1. tetragonal Zr2AgAl (space group #139), lattice parameters set to Zr2ZnAl values: HSE06 density of states within about 0.2 eV of the Fermi level 0.613 states/eV per atom, mean Fermi velocity 4.838 10⁵ m/s